Relaxed structures from a DFT study of interstitial Ga at the Frank partial of interstitial type in Si (Fd-3m)

They can include metastable forms and reference structures, such as a clean host or a free molecule. Learned potentials proposed many of the starting structures, and made any amorphous part.

The defect in the dipole's cell (GaSi624, charge +3), relaxed in r2SCAN:
625
Lattice="20.0514 -20.3168 -0.0005 20.2121 20.3168 -0.0013 0 0 15.3992" pbc="T T T"
Si 25.358 -12.39 0.025
Si 18.643 -9.757 0.02
Si 14.114 -9.166 0.006
Si 20.891 -9.009 0.041
Si 14.132 -6.774 0.045
Si 25.557 6.787 0.043
Si 18.798 9.018 0.038
Si 25.577 9.179 0.003
Si 21.047 9.768 0.017
Si 14.338 12.402 0.018
Si 25.366 -10.046 0.061
Si 27.653 -9.521 0.103
Si 27.641 -7.138 0.117
Si 20.912 -6.658 0.08
Si 29.919 -6.597 0.123
Si 23.189 -5.972 0.1
Si 16.365 -5.899 0.069
Si 23.219 -3.596 0.137
Si 16.377 -3.519 0.119
Si 11.802 -2.815 0.121
Si 18.653 -2.738 0.13
Si 21.032 2.75 0.13
Si 27.887 2.83 0.126
Si 23.309 3.532 0.119
Si 16.452 3.605 0.141
Si 23.324 5.912 0.068
Si 16.494 5.98 0.101
Si 9.775 6.562 0.134
Si 18.773 6.668 0.079
Si 12.043 7.14 0.12
Si 12.036 9.524 0.102
Si 14.323 10.055 0.059
Si 29.892 -4.201 0.156
Si 25.499 -2.886 0.157
Si 18.707 -0.366 0.193
Si 20.982 0.379 0.193
Si 14.166 2.895 0.169
Si 9.762 4.162 0.18
Si 25.505 -0.464 0.276
Si 14.178 0.475 0.279
Si 11.919 -0.297 0.425
Si 27.762 0.308 0.421
Ga 30.962 -1.921 1.543
Si 8.314 -1.345 1.472
Si 31.393 1.357 1.483
Si 6.028 -1.138 1.596
Si 33.813 -1.097 1.632
Si 33.684 1.162 1.603
Si 19.762 -19.144 1.748
Si 35.907 -1.954 1.728
Si 5.971 1.127 1.664
Si 3.862 1.962 1.737
Si 37.827 1.983 1.726
Si 22.104 18.348 1.729
Si 19.956 19.16 1.742
Si 17.565 -15.993 1.835
Si 6.388 -4.772 1.839
Si 8.506 -3.643 1.84
Si 31.193 3.663 1.838
Si 33.313 4.787 1.836
Si 19.941 15.212 1.848
Si 22.137 16.006 1.832
Si 24.122 -16.053 1.873
Si 19.76 -15.201 1.855
Si 13.081 -13.203 1.869
Si 19.751 -12.87 1.899
Si 15.264 -12.23 1.889
Si 21.985 -12.144 1.922
Si 15.271 -9.873 1.928
Si 10.806 -9.577 1.892
Si 17.498 -9.017 1.949
Si 10.857 -7.197 1.889
Si 33.326 -4.717 1.884
Si 35.63 -4.248 1.856
Si 6.368 4.744 1.904
Si 28.835 7.21 1.888
Si 22.193 9.028 1.945
Si 28.885 9.591 1.892
Si 24.42 9.885 1.925
Si 17.708 12.152 1.916
Si 24.431 12.243 1.885
Si 19.944 12.881 1.894
Si 26.613 13.217 1.866
Si 13.253 13.266 1.941
Si 26.442 -13.244 1.95
Si 28.737 -10.435 2.032
Si 21.998 -9.81 1.964
Si 24.273 -9.191 1.989
Si 31.002 -7.495 2.044
Si 24.283 -6.83 2.023
Si 17.513 -6.655 1.99
Si 26.562 -6.228 2.049
Si 12.977 -6.033 1.972
Si 19.774 -5.881 2.009
Si 12.967 -3.597 2.037
Si 26.719 3.615 2.037
Si 19.913 5.892 2.008
Si 26.713 6.051 1.972
Si 13.108 6.208 2.048
Si 22.174 6.667 1.988
Si 15.389 6.827 2.022
Si 8.697 7.499 2.044
Si 15.41 9.191 1.985
Si 17.687 9.816 1.96
Si 10.957 10.441 2.032
Si 26.509 -3.828 2.093
Si 19.803 -3.517 2.051
Si 22.088 -2.786 2.07
Si 15.225 -2.737 2.051
Si 22.12 -0.41 2.126
Si 17.569 0.422 2.125
Si 17.593 2.798 2.069
Si 24.462 2.752 2.052
Si 10.795 3.156 2.139
Si 19.88 3.529 2.05
Si 13.075 3.801 2.084
Si 28.775 -3.221 2.164
Si 15.304 -0.341 2.177
Si 24.386 0.356 2.178
Si 10.887 0.719 2.422
Si 28.73 -0.705 2.454
Si 8.84 -0.075 3.336
Si 30.837 0.133 3.382
Si 5.051 -1.928 3.543
Si 34.673 1.949 3.545
Si 32.581 -1.555 3.568
Si 2.896 -1.158 3.644
Si 36.825 1.176 3.645
Si 7.171 1.594 3.582
Si 20.775 -18.338 3.676
Si 36.871 -1.138 3.662
Si 2.861 1.158 3.664
Si 18.953 18.351 3.676
Si 20.836 -15.995 3.775
Si 23.054 -15.256 3.801
Si 16.471 -15.225 3.766
Si 16.43 -12.903 3.81
Si 23.077 -12.941 3.845
Si 18.643 -12.096 3.828
Si 11.954 -10.231 3.819
Si 9.709 -6.545 3.804
Si 5.187 -4.22 3.754
Si 9.733 -4.153 3.788
Si 32.247 -3.854 3.809
Si 7.446 3.884 3.825
Si 29.969 4.169 3.791
Si 34.513 4.238 3.755
Si 29.987 6.562 3.803
Si 32.121 7.72 3.797
Si 27.738 10.246 3.817
Si 21.053 12.108 3.822
Si 27.787 12.612 3.795
Si 23.266 12.917 3.806
Si 16.618 12.954 3.837
Si 23.23 15.239 3.762
Si 16.644 15.269 3.788
Si 18.864 16.009 3.767
Si 25.36 -12.388 3.876
Si 25.368 -10.043 3.913
Si 18.644 -9.756 3.871
Si 14.114 -9.165 3.855
Si 20.891 -9.008 3.892
Si 14.132 -6.773 3.894
Si 20.912 -6.657 3.932
Si 16.365 -5.899 3.919
Si 23.324 5.912 3.917
Si 18.774 6.668 3.929
Si 25.557 6.788 3.894
Si 18.799 9.018 3.888
Si 25.577 9.18 3.853
Si 21.047 9.768 3.867
Si 14.322 10.055 3.906
Si 14.335 12.402 3.866
Si 27.656 -9.517 3.954
Si 27.646 -7.132 3.973
Si 29.917 -6.559 3.981
Si 23.19 -5.971 3.954
Si 29.925 -4.156 4.039
Si 23.215 -3.593 4
Si 16.377 -3.519 3.97
Si 25.492 -2.88 4.04
Si 11.802 -2.815 3.971
Si 18.653 -2.738 3.981
Si 18.707 -0.366 4.043
Si 20.982 0.379 4.043
Si 21.032 2.75 3.98
Si 14.166 2.895 4.019
Si 27.886 2.855 3.978
Si 23.308 3.532 3.97
Si 16.452 3.605 3.991
Si 9.762 4.162 4.03
Si 16.494 5.98 3.95
Si 9.774 6.562 3.983
Si 12.043 7.14 3.97
Si 12.036 9.524 3.953
Si 25.507 -0.457 4.134
Si 14.179 0.475 4.129
Si 11.919 -0.297 4.275
Si 27.757 0.351 4.321
Si 8.316 -1.345 5.321
Si 6.03 -1.138 5.445
Si 33.695 1.165 5.449
Si 31.41 1.385 5.368
Si 33.76 -1.097 5.532
Si 5.971 1.127 5.513
Si 19.765 -19.144 5.599
Si 35.862 -1.952 5.577
Si 3.862 1.962 5.587
Si 37.831 1.985 5.579
Si 22.107 18.347 5.579
Si 19.961 19.161 5.595
Si 24.122 -16.052 5.723
Si 17.566 -15.99 5.685
Si 19.761 -15.198 5.705
Si 13.082 -13.197 5.721
Si 19.753 -12.867 5.749
Si 15.265 -12.227 5.739
Si 10.806 -9.577 5.742
Si 10.857 -7.196 5.739
Si 6.388 -4.773 5.688
Si 33.328 -4.727 5.74
Si 35.628 -4.251 5.71
Si 8.507 -3.643 5.689
Si 31.191 3.68 5.703
Si 33.314 4.794 5.691
Si 28.834 7.212 5.738
Si 28.885 9.592 5.742
Si 24.431 12.242 5.735
Si 19.944 12.88 5.743
Si 26.614 13.217 5.716
Si 19.939 15.211 5.696
Si 22.136 16.005 5.68
Si 26.442 -13.244 5.8
Si 21.988 -12.139 5.772
Si 15.271 -9.871 5.778
Si 22.005 -9.804 5.814
Si 24.281 -9.179 5.839
Si 17.498 -9.016 5.799
Si 17.513 -6.655 5.841
Si 12.977 -6.033 5.822
Si 6.369 4.745 5.754
Si 26.712 6.055 5.825
Si 22.175 6.667 5.838
Si 22.193 9.028 5.795
Si 15.409 9.191 5.833
Si 17.686 9.816 5.809
Si 24.42 9.885 5.775
Si 17.708 12.152 5.765
Si 13.251 13.259 5.789
Si 28.737 -10.435 5.882
Si 30.997 -7.49 5.892
Si 24.299 -6.815 5.875
Si 26.579 -6.198 5.9
Si 19.773 -5.88 5.861
Si 26.607 -3.79 5.939
Si 12.967 -3.597 5.886
Si 19.799 -3.517 5.904
Si 22.082 -2.785 5.927
Si 15.225 -2.737 5.901
Si 17.594 2.798 5.919
Si 24.461 2.753 5.903
Si 19.881 3.528 5.901
Si 26.717 3.62 5.895
Si 13.075 3.801 5.934
Si 19.913 5.892 5.857
Si 13.108 6.208 5.898
Si 15.389 6.827 5.871
Si 8.697 7.499 5.894
Si 10.956 10.444 5.881
Si 28.883 -3.138 5.991
Si 22.117 -0.409 5.977
Si 15.305 -0.341 6.027
Si 17.57 0.422 5.975
Si 24.382 0.357 6.034
Si 10.795 3.156 5.989
Si 28.81 -0.699 6.29
Si 10.887 0.719 6.272
Si 8.839 -0.076 7.186
Si 30.861 0.086 7.197
Si 5.056 -1.928 7.392
Si 32.529 -1.584 7.418
Si 7.171 1.594 7.432
Si 34.675 1.95 7.395
Si 20.778 -18.336 7.526
Si 2.902 -1.157 7.492
Si 36.86 -1.143 7.502
Si 2.864 1.159 7.514
Si 36.825 1.172 7.493
Si 18.947 18.349 7.52
Si 20.837 -15.994 7.625
Si 16.473 -15.223 7.616
Si 5.187 -4.22 7.603
Si 9.733 -4.153 7.638
Si 29.957 4.177 7.646
Si 34.515 4.24 7.606
Si 32.119 7.722 7.648
Si 27.787 12.612 7.646
Si 23.231 15.239 7.611
Si 16.647 15.268 7.638
Si 18.867 16.008 7.617
Si 23.055 -15.255 7.651
Si 16.431 -12.902 7.66
Si 23.078 -12.94 7.695
Si 25.36 -12.386 7.726
Si 18.644 -12.095 7.678
Si 11.953 -10.23 7.67
Si 18.646 -9.754 7.72
Si 14.114 -9.165 7.706
Si 20.894 -9.006 7.742
Si 14.132 -6.773 7.745
Si 9.709 -6.545 7.654
Si 32.245 -3.872 7.661
Si 7.446 3.885 7.676
Si 29.982 6.566 7.657
Si 25.556 6.789 7.746
Si 18.799 9.018 7.737
Si 25.577 9.18 7.704
Si 21.047 9.767 7.716
Si 27.738 10.245 7.668
Si 21.054 12.108 7.672
Si 14.335 12.4 7.715
Si 23.266 12.917 7.655
Si 16.618 12.953 7.686
Si 25.369 -10.041 7.762
Si 27.657 -9.515 7.803
Si 27.649 -7.131 7.82
Si 20.916 -6.655 7.781
Si 29.915 -6.551 7.829
Si 23.194 -5.967 7.803
Si 16.364 -5.898 7.77
Si 23.233 -3.591 7.843
Si 16.376 -3.519 7.821
Si 11.801 -2.815 7.821
Si 18.651 -2.737 7.832
Si 21.032 2.751 7.83
Si 27.89 2.834 7.825
Si 23.309 3.533 7.821
Si 16.452 3.604 7.84
Si 23.324 5.912 7.768
Si 16.494 5.98 7.799
Si 9.774 6.562 7.833
Si 18.774 6.667 7.778
Si 12.043 7.14 7.819
Si 12.035 9.525 7.802
Si 14.322 10.054 7.756
Si 29.93 -4.15 7.875
Si 25.519 -2.881 7.872
Si 18.707 -0.365 7.894
Si 20.982 0.379 7.895
Si 14.166 2.894 7.868
Si 9.763 4.162 7.88
Si 25.513 -0.459 7.983
Si 14.178 0.474 7.978
Si 11.919 -0.297 8.124
Si 27.77 0.315 8.135
Si 8.317 -1.345 9.172
Si 31.398 1.364 9.172
Si 6.03 -1.138 9.296
Si 33.752 -1.11 9.328
Si 33.684 1.154 9.29
Si 19.766 -19.144 9.448
Si 35.859 -1.95 9.424
Si 5.971 1.127 9.364
Si 3.862 1.963 9.438
Si 37.831 1.984 9.426
Si 22.11 18.347 9.424
Si 19.964 19.161 9.435
Si 17.567 -15.991 9.534
Si 6.388 -4.773 9.538
Si 8.506 -3.643 9.539
Si 31.19 3.659 9.541
Si 33.307 4.79 9.537
Si 19.943 15.21 9.544
Si 22.139 16.005 9.529
Si 24.122 -16.052 9.573
Si 19.762 -15.198 9.554
Si 13.08 -13.201 9.569
Si 26.442 -13.244 9.65
Si 19.754 -12.866 9.599
Si 15.264 -12.229 9.588
Si 21.989 -12.139 9.622
Si 15.271 -9.872 9.627
Si 10.805 -9.577 9.593
Si 17.498 -9.016 9.648
Si 10.856 -7.196 9.59
Si 33.33 -4.734 9.584
Si 35.629 -4.25 9.559
Si 6.369 4.745 9.604
Si 28.833 7.212 9.591
Si 22.193 9.029 9.645
Si 28.884 9.592 9.594
Si 24.42 9.886 9.625
Si 17.708 12.15 9.613
Si 24.431 12.242 9.585
Si 19.944 12.879 9.592
Si 26.613 13.217 9.566
Si 13.252 13.256 9.639
Si 28.737 -10.435 9.731
Si 22.006 -9.803 9.664
Si 24.282 -9.178 9.689
Si 30.997 -7.489 9.737
Si 24.301 -6.814 9.723
Si 17.514 -6.655 9.69
Si 26.581 -6.197 9.747
Si 12.976 -6.033 9.672
Si 19.775 -5.88 9.709
Si 12.966 -3.597 9.737
Si 26.722 3.611 9.74
Si 19.913 5.892 9.707
Si 26.714 6.048 9.674
Si 13.109 6.206 9.747
Si 22.174 6.667 9.689
Si 15.39 6.826 9.721
Si 8.698 7.499 9.743
Si 15.41 9.19 9.683
Si 17.687 9.815 9.658
Si 10.956 10.445 9.729
Si 26.615 -3.79 9.784
Si 19.805 -3.516 9.751
Si 28.893 -3.144 9.835
Si 22.091 -2.785 9.77
Si 15.223 -2.737 9.752
Si 22.121 -0.409 9.828
Si 17.568 0.423 9.825
Si 17.593 2.799 9.769
Si 24.463 2.751 9.753
Si 10.795 3.156 9.839
Si 19.88 3.529 9.75
Si 13.075 3.8 9.784
Si 15.303 -0.341 9.877
Si 24.388 0.355 9.882
Si 28.809 -0.706 10.128
Si 10.887 0.719 10.122
Si 8.84 -0.076 11.036
Si 30.866 0.081 11.022
Si 5.053 -1.928 11.242
Si 32.535 -1.59 11.228
Si 34.672 1.952 11.23
Si 2.898 -1.157 11.341
Si 36.879 -1.142 11.336
Si 36.823 1.173 11.34
Si 7.171 1.594 11.282
Si 20.775 -18.337 11.376
Si 2.861 1.158 11.364
Si 34.514 4.239 11.45
Si 18.961 18.349 11.363
Si 20.837 -15.995 11.474
Si 23.055 -15.255 11.501
Si 16.472 -15.224 11.464
Si 16.431 -12.902 11.509
Si 23.078 -12.941 11.544
Si 18.643 -12.095 11.527
Si 11.954 -10.232 11.519
Si 9.708 -6.545 11.504
Si 5.187 -4.22 11.453
Si 9.732 -4.153 11.488
Si 32.247 -3.872 11.5
Si 7.446 3.884 11.525
Si 29.963 4.165 11.489
Si 29.985 6.558 11.505
Si 32.119 7.719 11.497
Si 27.737 10.246 11.519
Si 21.053 12.108 11.522
Si 27.786 12.612 11.496
Si 23.266 12.917 11.505
Si 16.62 12.951 11.535
Si 23.23 15.239 11.462
Si 16.653 15.266 11.481
Si 18.872 16.007 11.464
Si 25.36 -12.387 11.575
Si 25.369 -10.042 11.611
Si 18.645 -9.755 11.57
Si 14.113 -9.166 11.555
Si 20.893 -9.006 11.591
Si 14.132 -6.774 11.594
Si 20.915 -6.656 11.631
Si 16.364 -5.899 11.618
Si 23.324 5.912 11.618
Si 18.773 6.668 11.629
Si 25.557 6.786 11.594
Si 18.798 9.018 11.587
Si 25.577 9.179 11.554
Si 12.036 9.521 11.648
Si 21.047 9.768 11.566
Si 14.323 10.051 11.606
Si 14.337 12.397 11.563
Si 27.657 -9.516 11.653
Si 27.649 -7.132 11.667
Si 29.916 -6.556 11.676
Si 23.194 -5.968 11.651
Si 29.933 -4.156 11.722
Si 23.232 -3.592 11.69
Si 16.376 -3.519 11.669
Si 25.517 -2.882 11.715
Si 11.801 -2.815 11.671
Si 18.652 -2.738 11.678
Si 18.706 -0.366 11.742
Si 20.98 0.379 11.742
Si 21.032 2.751 11.679
Si 27.893 2.828 11.674
Si 14.166 2.895 11.718
Si 23.309 3.532 11.669
Si 16.452 3.605 11.691
Si 9.762 4.161 11.73
Si 16.494 5.981 11.65
Si 9.774 6.562 11.683
Si 12.043 7.138 11.668
Si 25.518 -0.462 11.834
Si 14.178 0.474 11.829
Si 11.919 -0.297 11.975
Si 27.781 0.309 11.983
Si 8.314 -1.345 13.022
Si 31.404 1.357 12.997
Si 6.027 -1.138 13.146
Si 33.811 -1.101 13.091
Si 33.691 1.16 13.133
Si 5.971 1.127 13.214
Si 19.761 -19.144 13.298
Si 35.9 -1.958 13.264
Si 3.862 1.962 13.287
Si 37.825 1.984 13.276
Si 22.108 18.348 13.276
Si 19.962 19.161 13.286
Si 24.122 -16.053 13.423
Si 17.566 -15.991 13.383
Si 19.761 -15.199 13.404
Si 13.08 -13.205 13.419
Si 19.753 -12.868 13.448
Si 15.263 -12.231 13.438
Si 10.805 -9.578 13.442
Si 10.857 -7.197 13.44
Si 6.387 -4.772 13.388
Si 33.346 -4.737 13.41
Si 35.642 -4.253 13.404
Si 8.505 -3.643 13.389
Si 31.191 3.653 13.391
Si 33.309 4.784 13.385
Si 28.834 7.209 13.438
Si 28.885 9.59 13.443
Si 24.43 12.243 13.435
Si 19.944 12.88 13.443
Si 26.613 13.217 13.416
Si 19.942 15.211 13.396
Si 22.137 16.006 13.38
Si 26.441 -13.245 13.499
Si 21.988 -12.14 13.472
Si 15.27 -9.874 13.477
Si 22.005 -9.804 13.513
Si 24.281 -9.18 13.538
Si 17.497 -9.017 13.498
Si 17.513 -6.656 13.539
Si 12.977 -6.034 13.522
Si 6.368 4.744 13.454
Si 26.714 6.047 13.523
Si 22.174 6.667 13.538
Si 22.193 9.029 13.495
Si 15.41 9.191 13.535
Si 17.687 9.816 13.509
Si 24.42 9.886 13.475
Si 17.709 12.151 13.464
Si 13.255 13.252 13.489
Si 28.737 -10.436 13.58
Si 31.003 -7.502 13.576
Si 24.299 -6.816 13.572
Si 26.58 -6.2 13.594
Si 19.773 -5.881 13.558
Si 26.605 -3.792 13.628
Si 12.967 -3.597 13.586
Si 19.801 -3.518 13.599
Si 22.085 -2.787 13.614
Si 15.225 -2.737 13.601
Si 24.462 2.749 13.601
Si 17.593 2.798 13.618
Si 19.88 3.529 13.6
Si 26.721 3.608 13.586
Si 13.074 3.801 13.634
Si 19.913 5.892 13.557
Si 13.108 6.208 13.597
Si 15.389 6.827 13.572
Si 8.697 7.498 13.593
Si 10.958 10.436 13.576
Si 28.884 -3.147 13.676
Si 22.116 -0.41 13.674
Si 15.304 -0.341 13.727
Si 17.569 0.422 13.675
Si 24.381 0.354 13.724
Si 10.795 3.156 13.689
Si 28.831 -0.711 13.987
Si 10.887 0.719 13.972
Si 8.839 -0.076 14.886
Si 30.91 0.071 14.874
Si 32.667 -1.58 15.035
Si 5.051 -1.927 15.093
Si 7.171 1.594 15.132
Si 34.659 1.942 15.088
Si 20.775 -18.338 15.225
Si 2.895 -1.157 15.193
Si 36.873 -1.138 15.193
Si 2.861 1.158 15.213
Si 36.816 1.175 15.192
Si 18.956 18.351 15.216
Si 20.835 -15.996 15.324
Si 16.472 -15.227 15.314
Si 5.186 -4.219 15.304
Si 9.732 -4.152 15.338
Si 32.241 -3.879 15.332
Si 29.961 4.163 15.338
Si 34.514 4.234 15.299
Si 32.119 7.718 15.346
Si 27.786 12.612 15.345
Si 23.229 15.24 15.312
Si 16.651 15.268 15.337
Si 18.869 16.01 15.317
Si 23.053 -15.257 15.35
Si 16.43 -12.905 15.359
Si 23.076 -12.943 15.394
Si 18.642 -12.097 15.377
Si 11.954 -10.233 15.369
Si 9.708 -6.545 15.354
Si 7.446 3.884 15.375
Si 29.985 6.558 15.354
Si 27.737 10.246 15.367
Si 21.053 12.109 15.372
Si 23.265 12.918 15.355
Si 16.62 12.953 15.386
